First-principles data

Calculations on the initial uptake of dicarbonyl(methylcyclopentadienyl)(nitrosyl)molybdenum after the inhibitor acetic acid (100 Pa; a layer with a one-molecule gap in each cell wherever it stays) on bare TiN(100) versus amorphous Al₂O₃ with 7.2 OH per nm² (precursor supplied at 10 Pa) with transition-state theory on r2SCAN+rVV10 (no better than guessing on published processes) (remark: this method missed its lab check on sticking probabilities; first steps on ideal surfaces, not a film's selectivity; one patch of a glass that a learned potential made; the slab has a lower form; this approach missed its lab check on selectivity; uptake on Al2O3 is rough; uptake on TiN(100) may be too low) yield a log10(rate on TiN(100) / rate on Al₂O₃) at 150 °C of 17.7, a log10(rate on TiN(100) / rate on Al₂O₃) at 250 °C of 15.2 and a log10(rate on TiN(100) / rate on Al₂O₃) at 350 °C of 13.0.